formula & space group & case & method & remark & result \\
\hline
MoW$_3$ & C2/m & neutral vacant Mo site (Va$_{\mathrm{Mo}}$), 32-atom host supercell & r²SCAN+D3(BJ)-ATM & - & density of electronic states g(E) within roughly 0.4 eV on either side of the Fermi level 0.476 states/eV per atom \\
BaPt2Ga2 & I4/mmm & neutral Pt-on-Ga antisite, 25-atom cell & HISS & - & density of electronic states g(E) within roughly 0.4 eV on either side of the Fermi level 0.410 states/eV per atom \\
ScYB$_4$ & P6/mmm & Hf-for-Y substitution (Hf$_{\mathrm{Y}}$), on 1 of 9 sublattice sites & vdW-DF3-opt2 & - & density of electronic states g(E) within roughly 0.4 eV on either side of the Fermi level 0.307 states/eV per atom \\
AlCuRh$_2$ & P4/mmm & neutral Cu antisite on the Al site (Cu$_{\mathrm{Al}}$), 32-atom host supercell & r²SCAN+SOC & - & density of electronic states g(E) within roughly 0.4 eV on either side of the Fermi level 0.869 states/eV per atom \\
MgYAu2 & P63/mmc & Ag substituting for Mg, 1 in 8 & r²SCAN+SOC & - & density of electronic states g(E) within roughly 0.4 eV on either side of the Fermi level 0.490 states/eV per atom \\
Ca$_8$PN$_4$ & F$\bar{4}$3m & - & r²SCAN & - & density of electronic states g(E) within roughly 0.4 eV on either side of the Fermi level 0.197 states/eV per atom \\
rock-salt TiN & Fm-3m & Re substituting for Ti, 1 in 16 & PBEsol & - & density of electronic states g(E) within roughly 0.4 eV on either side of the Fermi level 0.433 states/eV per atom \\
NbIr & P4/mmm & - & HISS & - & density of electronic states g(E) within roughly 0.4 eV on either side of the Fermi level 0.622 states/eV per atom \\
CrTa$_2$C$_3$ & P$\bar{3}$m1 & Nb-for-Cr substitution (Nb$_{\mathrm{Cr}}$), on 1 of 8 sublattice sites & HSE06 & doubtful: the cell isn't fully relaxed & density of electronic states g(E) within roughly 0.4 eV on either side of the Fermi level 0.182 states/eV per atom; degree of spin polarisation around E$_F$ -16.73 %; net μ$_{spin}$ per cell 17.92 Bohr magnetons; maximum atom-resolved spin moment 2.580 Bohr magnetons \\
SnVS$_3$Te & P3m1 & neutral vacant S site (Va$_{\mathrm{S}}$) (site 1 of 3), 24-atom host supercell & rVV10 & doubtful: the cell, or its vacuum, may be too small for this result & density of electronic states g(E) within roughly 0.4 eV on either side of the Fermi level 0.476 states/eV per atom; degree of spin polarisation around E$_F$ 23.39 %; net μ$_{spin}$ per cell 1.397 Bohr magnetons; maximum atom-resolved spin moment 1.308 Bohr magnetons \\
Zr$_5$Hf$_3$N$_8$ & R$\bar{3}$m & - & HSE06 & - & density of electronic states g(E) within roughly 0.4 eV on either side of the Fermi level 0.278 states/eV per atom \\
Sr4Ag & Pm-3m & neutral Ag vacancy, 35-atom cell & PBEsol & - & density of electronic states g(E) within roughly 0.4 eV on either side of the Fermi level 1.072 states/eV per atom \\
Ni$_8$Fe$_3$Mn & C2 & Co-for-Fe substitution (Co$_{\mathrm{Fe}}$) (next to 12 Ni), on 1 of 12 sublattice sites & PBEsol & - & density of electronic states g(E) within roughly 0.4 eV on either side of the Fermi level 0.991 states/eV per atom; degree of spin polarisation around E$_F$ -41.10 %; net μ$_{spin}$ per cell 64.73 Bohr magnetons; maximum atom-resolved spin moment 3.127 Bohr magnetons \\
VZr$_2$Se$_6$ & - & Sb-for-Se substitution (Sb$_{\mathrm{Se}}$) in a sheet, on 1 of 24 sublattice sites & EV93 & - & density of electronic states g(E) within roughly 0.4 eV on either side of the Fermi level 0.417 states/eV per atom; degree of spin polarisation around E$_F$ 77.10 %; net μ$_{spin}$ per cell 7 Bohr magnetons; maximum atom-resolved spin moment 1.618 Bohr magnetons \\
SnRh$_6$Cr & P4/mmm & Ga-for-Sn substitution (Ga$_{\mathrm{Sn}}$), on 1 of 4 sublattice sites & PBEsol & - & density of electronic states g(E) within roughly 0.4 eV on either side of the Fermi level 0.882 states/eV per atom; degree of spin polarisation around E$_F$ 11.54 %; net μ$_{spin}$ per cell 2.195 Bohr magnetons; maximum atom-resolved spin moment 1.008 Bohr magnetons \\
SrGaSi & I41md & Na substituting for Sr, 1 in 10 & r²SCAN & - & density of electronic states g(E) within roughly 0.4 eV on either side of the Fermi level 0.401 states/eV per atom \\